Calculated properties

formula	symmetry	theory	result
W3Mn3C	Fd-3m	DFT (r2SCAN)	computed band gap 0.00 eV
InHfS2	No. 166	DFT (r2SCAN)	shortest Hf–S distance 2.54 angstrom; shortest In–S distance 2.99 angstrom
YTi2Pd9	No. 123	DFT (r2SCAN)	DOS at the Fermi level 0.14 per eV per atom
Y3PdZn3Si2	No. 189	DFT (r2SCAN)	mean atoms-in-molecules (AIM) basin volume for Y 15.6 Å^3; mean atoms-in-molecules (AIM) basin volume for Pd 23.3 Å^3; mean atoms-in-molecules (AIM) basin volume for Zn 17.0 Å^3; mean atoms-in-molecules (AIM) basin volume for Si 25.9 Å^3
Na2AgNpSe4	P2/m	DFT (r2SCAN)	per-atom electron population of the occupied Ag(4d) states 9.7; mean energy of the filled silver 4d states measured from the Fermi level -3.74 eV; per-atom electron population of the occupied Np(6d) states 2.3; per-atom electron population of the occupied Np(5f) states 4.0; mean energy of the filled neptunium 5f states measured from the Fermi level -1.10 eV; per-atom electron population of the occupied Se(4p) states 4.7
MgFe(CO3)2	No. 2	r2SCAN+U	B_0 121 GPa
La3RhPt	No. 11	DFT (r2SCAN)	position of the reflectivity dip 470 nm; reflectivity at the dip 44 %
jarandolite (CaB3O4(OH)3)	-	DFT (r2SCAN)	bulk-to-shear modulus ratio 1.81; longitudinal sound velocity 6.87 km s⁻¹; shear-wave speed c_s 3.88 km s⁻¹; average speed of sound 4.31 km s⁻¹; Debye temperature (Θ_D) 625 K; κ_L,min 1.9 W/m·K